1. ZrGe2Si3N8 [C2/m]: rSCAN (remark: doubtful: it includes the strain energy of another functional's geometry) energy of mixing ΔE_mix (reference states: Ge3Si3N8 and Zr3Si3N8, both in space group R-3m) 71.28 meV/atom